With r2SCAN on HSE06 geometries, we obtain for C on O's site next to a vacancy of O in alpha-Al2O3 in R-3c (charge -1, spin 1/2, about C1 symmetry, nucleus: Al with 5 O at 1.85 to 1.99 Å, 3.27 Å from the atom with the most spin) a ²⁷Al quadrupolar coupling constant of 5.69 MHz and a Voronoi atomic spin population ρ of 0.182 electrons.